corundum-type Mg4Ta2O9 (P-3c1) was studied in DFT-r2SCAN, where its maximum directional lattice thermal conductivity at 300 K from the Boltzmann transport equation with r2SCAN equals 8.50 W m⁻¹ K⁻¹.
BeZnSi2P4 (I-4) was studied in DFT-r2SCAN, where its maximum directional lattice thermal conductivity at 300 K from the Boltzmann transport equation with r2SCAN equals 40.56 W m⁻¹ K⁻¹.
ScInS3 (Fddd) (temperature: 300) was studied in DFT-r2SCAN, where its maximum directional lattice thermal conductivity at 300 K from the Boltzmann transport equation with r2SCAN equals 2.70 W m⁻¹ K⁻¹, its direction-averaged phonon thermal conductivity of the isotopically pure crystal at 300 K from the Boltzmann transport equation with r2SCAN equals 2.21 W m⁻¹ K⁻¹, its proportion of heat-carrying phonon scattering due to four-phonon interactions in an r2SCAN BTE calculation at 300 K equals 7.5 %, its phonon mean free path at 50% cumulative lattice thermal conductivity at 300 K (BTE, r2SCAN) equals 61.3 nm, its aa component of the lattice thermal conductivity tensor at 300 K (BTE with r2SCAN force constants) equals 2.70 W m⁻¹ K⁻¹ and its κ_lat,b (300 K, BTE, r2SCAN) equals 2.28 W m⁻¹ K⁻¹.
spinel CuInSnS4 (Imma) was studied in DFT-r2SCAN, where its maximum directional lattice thermal conductivity at 300 K from the Boltzmann transport equation with r2SCAN equals 4.39 W m⁻¹ K⁻¹.
Within DFT-r2SCAN, chalcopyrite AgAlS2 (I-42d) is found to have a maximum directional lattice thermal conductivity at 300 K from the Boltzmann transport equation with r2SCAN of 1.14 W m⁻¹ K⁻¹.
NdSiBO5 (P31) was studied in DFT-r2SCAN, where its maximum directional lattice thermal conductivity at 300 K from the Boltzmann transport equation with r2SCAN equals 6.14 W m⁻¹ K⁻¹.
Hf3TiO8 (P-1) was studied in DFT-r2SCAN, where its maximum directional lattice thermal conductivity at 300 K from the Boltzmann transport equation with r2SCAN equals 5.03 W m⁻¹ K⁻¹.
Within DFT-r2SCAN, Fe2Al4O9 (P-3c1) (temperature: 300) (remark: without scattering by spins) is found to have a maximum directional lattice thermal conductivity at 300 K from the Boltzmann transport equation with r2SCAN of 14.88 W m⁻¹ K⁻¹, a direction-averaged phonon thermal conductivity of the isotopically pure crystal at 300 K from the Boltzmann transport equation with r2SCAN of 13.78 W m⁻¹ K⁻¹, an aa component of the lattice thermal conductivity tensor at 300 K (BTE with r2SCAN force constants) of 13.11 W m⁻¹ K⁻¹, a κ_lat,b (300 K, BTE, r2SCAN) of 13.11 W m⁻¹ K⁻¹ and a κ_L along c at 300 K (r2SCAN-BTE) of 14.88 W m⁻¹ K⁻¹.